First-principles data

crystal & space group & functional & remark & highest zone-center phonon [cm-1] \\
\hline
Cu$_{3}$Mn$_{3}$AsSb$_{2}$ & P3m1, No. 156 & SevenNet-0 (machine-learned potential) & without LO-TO splitting & 210 \\